Simulation summary

| Crystal | Case | Functional | Voronoi spin population of the atom [electrons] |
|---|---|---|---|
| diamond cubic silicon | complex of C at a substitutional site and Pt at a substitutional site (C_Si–Pt_Si), charge -1, spin 1/2, about Cs symmetry, nucleus: Si with 4 Si at 2.35 to 2.39 Å, 5.44 Å from the atom with the most spin | r2SCAN on HSE06 geometries | 0.019 |